Simulation summary

Q: What does r²SCAN+rVV10 give for Pd substituting for Be in B3 beryllium sulphide (1/27 substitution)?
A: The net magnetic moment of the simulation cell (spin only) is 2 μB and the max. atomic spin moment m_s is 0.777 μB.

Task: estimate the r2SCAN meta-GGA result for Rh substituting for Si (4-fold site) in spinel silicon nitride (4.17% Rh doping).
Answer: net magnetic moment of the simulation cell (spin only) 1 μB and max. atomic spin moment m_s 0.532 μB

Task: estimate the DFT-LDA result for a neutral vacancy on the K sublattice (site 2 of 2) in Cl6 K2 Sb1 Tl1 in R3, No. 146 (30-site supercell) (remark: doubtful: the moment doesn't fit the electron count, so bands are partly filled on this k-mesh).
Answer: net magnetic moment of the simulation cell (spin only) 0.556 μB and max. atomic spin moment m_s 0.084 μB

Task: estimate the N12 result for a neutral interstitial Li atom in Cs1 Mn1 Te2 in P-1, No. 2 (32-site supercell) (remark: doubtful).
Answer: net magnetic moment of the simulation cell (spin only) 0.334 μB and max. atomic spin moment m_s 3.743 μB

Task: estimate the TASK result for Sb substituting for S (5-fold site) in SrSnS3 in Cmcm (1 in 18).
Answer: net magnetic moment of the simulation cell (spin only) 1 μB and max. atomic spin moment m_s 0.382 μB

Q: What does DFT (PBEsol) give for a neutral vacancy on the Pt sublattice in Ca1 Pt1 Sr1 in F-43m, No. 216 (48-site supercell) (remark: doubtful: the moment doesn't fit the electron count, so bands are partly filled on this k-mesh)?
A: The net magnetic moment of the simulation cell (spin only) is 1.248 μB and the max. atomic spin moment m_s is 0.033 μB.

Task: estimate the rVV10 result for Fe substituting for Mo in molybdic oxide-II in P21/m, No. 11 (1/8 substitution).
Answer: net magnetic moment of the simulation cell (spin only) 4 μB and max. atomic spin moment m_s 3.655 μB

Q: What does HSE12 give for a neutral N self-interstitial in Cr1 N2 W1 in Cm, No. 8 (32-site supercell)?
A: The net magnetic moment of the simulation cell (spin only) is 1.01 μB and the max. atomic spin moment m_s is 3.123 μB.

Q: What does optB88-vdW give for a neutral vacancy on the Rh sublattice in Ba3 Bi1 O9 Rh2 in P-3m1, No. 164 (30-site supercell) (remark: doubtful: the moment doesn't fit the electron count, so bands are partly filled on this k-mesh)?
A: The net magnetic moment of the simulation cell (spin only) is 6.566 μB and the max. atomic spin moment m_s is 1.296 μB.

Task: estimate the LAK result for Bi substituting for Pt (site 4 of 4) in a sheet of Pt4 S3 Se5 (25% Bi doping) (remark: doubtful).
Answer: net magnetic moment of the simulation cell (spin only) 0.429 μB and max. atomic spin moment m_s 0.083 μB

Q: What does r2SCAN meta-GGA give for a neutral vacancy on the Zn sublattice in Al4 Mg1 O8 Zn1 in R3m, No. 160 (56-site supercell)?
A: The net magnetic moment of the simulation cell (spin only) is 2 μB and the max. atomic spin moment m_s is 0.237 μB.

Q: What does HSE06 hybrid DFT give for Se substituting for S (site 1 of 3) in a sheet of FeNb2S6 (1 in 18)?
A: The net magnetic moment of the simulation cell (spin only) is 7.998 μB and the max. atomic spin moment m_s is 3.007 μB.

Q: What does r2SCAN meta-GGA give for a neutral interstitial Li atom in Cs3 H5 Mn1 in I4/mcm, No. 140 (36-site supercell)?
A: The net magnetic moment of the simulation cell (spin only) is 19 μB and the max. atomic spin moment m_s is 3.653 μB.

Q: What does r²SCAN+rVV10 give for Ni substituting for Zn in spinel zinc gallate (1/4 substitution)?
A: The net magnetic moment of the simulation cell (spin only) is 2 μB and the max. atomic spin moment m_s is 1.616 μB.

Task: estimate the vdW-DF2 result for a neutral K interstitial in K2Na3AuO4 in C2/m (30-atom cell).
Answer: net magnetic moment of the simulation cell (spin only) 0.992 μB and max. atomic spin moment m_s 0.383 μB

Q: What does r2SCAN meta-GGA give for C substituting for N in Ba2NH in P-3m1 (1 in 9)?
A: The net magnetic moment of the simulation cell (spin only) is 0.999 μB.

Task: estimate the rMS-RPBEl result for Sn substituting for Ni in Ba3 Ni1 O4 in R-3c, No. 167 (1/4 substitution).
Answer: net magnetic moment of the simulation cell (spin only) 6 μB and max. atomic spin moment m_s 1.406 μB

Task: estimate the r²SCAN+rVV10 result for P substituting for S (site 4 of 4) in Pb1 S2 Zn1 in P3m1, No. 156 (1/16 substitution) (remark: doubtful).
Answer: net magnetic moment of the simulation cell (spin only) 0.222 μB and max. atomic spin moment m_s 0.029 μB

Q: What does r²SCAN+D3(BJ) give for Sb substituting for Te in CuAlSTe in Cc (1 in 8)?
A: The net magnetic moment of the simulation cell (spin only) is 1 μB and the max. atomic spin moment m_s is 0.182 μB.

Task: estimate the r2SCAN meta-GGA result for Nb substituting for La in rhombohedral lanthanum gallate in R-3c, No. 167 (1/6 substitution).
Answer: net magnetic moment of the simulation cell (spin only) 2 μB

Q: What does HSE12 give for Cu substituting for Cd (site 2 of 6) in Cd8S7Se in Pmm2 (1 in 16)?
A: The net magnetic moment of the simulation cell (spin only) is 1 μB and the max. atomic spin moment m_s is 0.345 μB.

Q: What does r²SCAN+rVV10 give for Mn substituting for Au (site 2 of 2) in Au3 O6 Tl1 in C2/m, No. 12 (1/9 substitution)?
A: The net magnetic moment of the simulation cell (spin only) is 4 μB and the max. atomic spin moment m_s is 3.326 μB.

Q: What does DFT-LDA give for Na substituting for Al in aluminum antimonide (1/16 substitution) (remark: doubtful: the moment doesn't fit the electron count, so bands are partly filled on this k-mesh)?
A: The net magnetic moment of the simulation cell (spin only) is 0.889 μB and the max. atomic spin moment m_s is 0.064 μB.

Q: What does DFT (PBEsol) give for Cu substituting for Au in Ni3AuC in Pm-3m (1 in 8) (remark: doubtful)?
A: The net magnetic moment of the simulation cell (spin only) is 0.000 μB.

Q: What does MS0 give for Na substituting for Ca in calcium thiosilicate in Fddd, No. 70 (1/8 substitution) (remark: doubtful: the moment doesn't fit the electron count, so bands are partly filled on this k-mesh)?
A: The net magnetic moment of the simulation cell (spin only) is 0.876 μB and the max. atomic spin moment m_s is 0.139 μB.

Task: estimate the TASK result for Cu substituting for Pd in Ba1 Cl4 Pd1 in Pbcn, No. 60 (1/4 substitution).
Answer: net magnetic moment of the simulation cell (spin only) 1.015 μB and max. atomic spin moment m_s 0.549 μB

Task: estimate the DFT (PBEsol) result for As substituting for Ge (site 1 of 2) in Mn3Fe3Ge2 in P-6m2 (1 in 6) (remark: doubtful).
Answer: net magnetic moment of the simulation cell (spin only) 29.7 μB

Q: What does sX-LDA give for Bi substituting for Sn in a sheet of Hf1 S6 Sn2 (1/8 substitution) (remark: doubtful)?
A: The net magnetic moment of the simulation cell (spin only) is 1 μB.

Task: estimate the DFT (PBEsol) result for a neutral interstitial H atom in Cu1 Se2 Y1 in P3m1, No. 156 (36-site supercell).
Answer: net magnetic moment of the simulation cell (spin only) 0.998 μB and max. atomic spin moment m_s 0.177 μB

Task: estimate the HSE06 hybrid DFT result for a neutral Ca interstitial in Ca6VO8 in I4/mmm (30-atom cell).
Answer: net magnetic moment of the simulation cell (spin only) 4 μB and max. atomic spin moment m_s 1.860 μB

Q: What does r2SCAN meta-GGA give for Sn substituting for Bi (3-fold site) in Bi2 O1 S2 in Cmc21, No. 36 (1/12 substitution)?
A: The net magnetic moment of the simulation cell (spin only) is 1 μB and the max. atomic spin moment m_s is 0.130 μB.

Q: What does BLYP+D3 give for a neutral In self-interstitial in Al2 In3 N1 P4 in Cm, No. 8 (30-site supercell) (remark: doubtful: the moment doesn't fit the electron count, so bands are partly filled on this k-mesh)?
A: The net magnetic moment of the simulation cell (spin only) is 0.667 μB and the max. atomic spin moment m_s is 0.140 μB.